Calculated properties

At the LAK level, the point defect Al_Ge in alpha-quartz GeO2 [P3221] (16.7% Al) shows a cell spin magnetic moment of 1 μ_B and a largest atomic spin magnetic moment of 0.381 μ_B.

At the DFT-r2SCAN level, Sr substituting for Y (10-fold site) in Y4As2S3 [P-6m2] (1 in 12) shows a theoretical energy of the lowest unoccupied state relative to the highest occupied state of 0.000 eV.